The neutral In vacancy (site 2 of 4) in In4Ga2Se5S [P3m1, #156] (36-atom supercell, elemental reference states) was studied in SCAN+rVV10 (remark: doubtful: it includes the strain energy of another functional's geometry), where its ΔEf equals 2.57 eV.
Within MS0, the neutral Rh vacancy in RhAl3 [P42/mnm, #136] (32-atom supercell, Rh-rich conditions) (remark: doubtful: it includes the strain energy of another functional's geometry) is found to have a ΔEf of 3.06 eV.
Within r2SCAN, the neutral Si vacancy (site 4 of 9) in ordered Sn0.4375Si0.5625 [Cm, #8] (periodic cell with 48 atoms) (remark: doubtful: a label or description may not fit the structure that was computed) is found to have an average nearest-neighbor outward relaxation at the defect site of -0.456 Å.
Within r2SCAN, Nb2MnSi2 [P4/mbm, #127] (remark: not the ground state) is found to have a mean density of states in a window of roughly ±0.4 eV centred on EF of 0.418 states/eV per atom, a near-EF spin polarization of 29.54 % and a largest local spin magnetic moment μ_spin of 3.459 μB.
The (001) facet of Ti3MoRh [Cmcm, #63] (film thickness 8.8 Å) was studied in TM (remark: doubtful: it includes the strain energy of another functional's geometry), where its specific surface energy equals 2.53 J m⁻².
The neutral Cu vacancy (site 4 of 4) in MgY3Cu8 [Cm, #8] (36-atom supercell, elemental reference states) was studied in r2SCAN+D3(BJ)-ATM (remark: doubtful: it includes the strain energy of another functional's geometry), where its ΔEf equals 1.35 eV.
Within r2SCAN+SOC, Zn substituting for Al (next to 6 Al, 1 Cu, 1 Pt and 4 W) in W4PtCuAl10 [Fmmm] (1 in 20) is found to have a mean density of states in a window of roughly ±0.4 eV centred on EF of 0.333 states/eV per atom.
Within PBEsol, MgRuCoGe [F-43m, #216] is found to have a computed Eg of 0.00 eV.
The (001) facet of CsO4Br [I41/amd, #141] (film thickness 18.5 Å) was studied in PBEsol, where its specific surface energy equals 0.08 J m⁻².
Within r2SCAN, a film, in (0001) orientation, of Ca3Mg4Y2 (≈10-Å-thick layer with the outermost Ca substituted by Sr, indices in the ordered crystal's lattice basis) is found to have an electron work function of 2.18 eV.
Within r2SCAN, substitutional Sr on the Ca site in CaCu2O3 [Pmmn, #59] (1 out of 8) is found to have a lattice parameter a of 4.013 Å, a unit-cell edge length b of 10.55 Å, a length of lattice vector c of 3.483 Å, a doped-site bond distance d_avg, averaged over the 6 nearest neighbours of 2.530 Å and a volume change per atom of 1.053 %.
The (11-20) surface of Fe6Co [R-3] (10.5 Å film) was studied in r2SCAN, where its mean density of states in a window of roughly ±0.2 eV centred on EF equals 0.598 states/eV per atom, its near-EF spin polarization equals -57.14 % and its largest local spin magnetic moment μ_spin equals 2.980 μB.